DFT results

## the reaction N2H4* → 2 NH2* on Ru(0001) precovered with 3.1 Me-amd per nm², 1.59 nm² cell, Me-amd: N,N'-dimethylacetamidinate
rev-vdW-DF2 results
remark: this method missed its lab check on clean surfaces' barriers; the clean surface's cell may differ in width
TS energy shift, covered minus clean surface, gas-referenced: 1.23 eV

## (CH3)2NNH2* + O* → CH3N(CH2)NH2* + OH* on Mo(110) predosed to 10.7 O per nm², surface cell area 1.12 nm²
r2SCAN+rVV10//rev-vdW-DF2 results
remark: the same calculation in rev-vdW-DF2 missed its lab check on clean surfaces' barriers; the layer has a lower arrangement that the search missed; the layer rearranges into a higher form than its reference, and a lower one may exist
TS energy shift, covered minus clean surface, gas-referenced: 1.02 eV

## reaction Ti(N(CH3)2)2Cl2* → Ti(CH3NCH2)(N(CH3)2)Cl2* + H* on Al-terminated γ-TiAl(110) precovered with 5.8 C2H5 per nm², surface cell area 1.37 nm²
rev-vdW-DF2 results
remark: this method missed its lab check on clean surfaces' barriers; the surface itself rearranges; may include a further rebuilding of the surface; it binds differently on the clean surface
TS energy shift, covered minus clean surface, gas-referenced: 2.42 eV

## HCHO* → HCO* + H* on Ir(111) already carrying 2.9 × 10¹⁴ CH2CHCH2/cm², surface cell area 1.03 nm²
rev-vdW-DF2 results
remark: this method missed its lab check on clean surfaces' barriers; the saddle is mainly another motion than the bond's breaking; the clean surface's value is doubtful
TS energy shift, covered minus clean surface, gas-referenced: -0.05 eV

## HCOOH* dissociation to COOH* and H* on the Rh(111) surface at a Cp precoverage of 1.9 nm⁻², surface cell area 1.57 nm²
r2SCAN+rVV10//rev-vdW-DF2 results
remark: the same calculation in rev-vdW-DF2 missed its lab check on clean surfaces' barriers; the slab's lower magnetic state isn't used; the clean surface's cell may differ in width; the clean surface's value is doubtful
TS energy shift, covered minus clean surface, gas-referenced: 0.03 eV

## the reaction AlH(CH3)2* → Al(CH3)2* + H* on Al-terminated θ-CuAl2(001) precovered with 6.8 I per nm², 1.46 nm² cell
rev-vdW-DF2 results
remark: this method missed its lab check on clean surfaces' barriers; the surface itself rearranges; the layer rearranges into a higher form than its reference, and a lower one may exist; it binds differently on the clean surface
TS energy shift, covered minus clean surface, gas-referenced: 0.70 eV

## SiH3N(CH3)2* → N(CH3)2* + SiH3* on iPr-amd-precovered (1.3 nm⁻²) Co/Si-terminated CoSi(100), 1.56 nm² cell, iPr-amd: N,N'-diisopropylacetamidinate
r2SCAN+rVV10//rev-vdW-DF2 results
remark: the same calculation in rev-vdW-DF2 missed its lab check on clean surfaces' barriers; the program warned about an electronic state; only an estimate, as no saddle converged; the slab's lower magnetic state isn't used; the clean surface's cell may differ in width
TS energy shift, covered minus clean surface, gas-referenced: 0.98 eV

## dissociation of adsorbed Al(CH3)2Cl into adsorbed Al(CH3)Cl and CH3 on the Al-terminated Al3Ta(110) surface precovered with 17.2 aluminum atoms per nm², surface cell area 1.4 nm²
r2SCAN+rVV10//rev-vdW-DF2 results
remark: the same calculation in rev-vdW-DF2 missed its lab check on clean surfaces' barriers; the clean surface was searched harder than the layer; the clean surface's value is doubtful
TS energy shift, covered minus clean surface, gas-referenced: 0.60 eV

## the reaction Al(CH3)3* → Al(CH3)2* + CH3* on Al-terminated RuAl(100) precovered with 2.5 Me-amd per nm², 1.61 nm² cell, Me-amd: N,N'-dimethylacetamidinate
RPBE//rev-vdW-DF2 results
remark: the layer rearranges into a higher form than its reference, and a lower one may exist; the clean surface's cell may differ in width
TS energy shift, covered minus clean surface, gas-referenced: 1.63 eV

## the reaction SiHI2* → SiI2* + H* on Si-terminated Mo3Si(110) precovered with 14.8 N per nm², 1.35 nm² cell
r2SCAN+rVV10//rev-vdW-DF2 results
remark: the same calculation in rev-vdW-DF2 missed its lab check on clean surfaces' barriers; the layer has a lower arrangement that the search missed; the surface itself rearranges; counts from the reactant's rearranged layer; the top may be too high, as its layer is in a higher form than the reactant's; may include a further rebuilding of the surface; the top lies below the separated reactants or products
TS energy shift, covered minus clean surface, gas-referenced: 0.82 eV

## the reaction HCl* → Cl* + H* on Si-terminated IrSi(011) (axes b < a < c) precovered with 12.7 F per nm², 1.57 nm² cell
optB88-vdW//rev-vdW-DF2 results
remark: the same calculation in rev-vdW-DF2 missed its lab check on clean surfaces' barriers; the layer has a lower arrangement that the search missed; the surface itself rearranges; counts from the reactant's rearranged layer; the search may have missed a lower arrangement of the layer; may include a further rebuilding of the surface; the layer is metastable; only an estimate, as no saddle converged
TS energy shift, covered minus clean surface, gas-referenced: 0.25 eV

## H transfer from adsorbed SiH3CH3 to the surface, leaving adsorbed SiH2CH3, on Si-terminated C54-TiSi2(111) already bearing 1.7 C6H6 per square nanometer, surface cell area 1.82 nm²
rev-vdW-DF2 results
remark: this method missed its lab check on clean surfaces' barriers; it binds differently on the clean surface; the clean surface's cell may differ in width; the clean surface's value is doubtful
TS energy shift, covered minus clean surface, gas-referenced: -0.01 eV

## SiCl4* → SiCl3* + Cl* step on Ni/Si-terminated NiSi(111) carrying 1.9 preadsorbed N,N'-dimethylacetamidinate (Me-amd) ligands per nm², 1.54 nm² cell, Me-amd: N,N'-dimethylacetamidinate
rev-vdW-DF2 results
remark: this method missed its lab check on clean surfaces' barriers; the search may have missed a lower arrangement of the layer; the saddle is mainly another motion than the bond's breaking; the clean surface's cell may differ in width
TS energy shift, covered minus clean surface, gas-referenced: -0.03 eV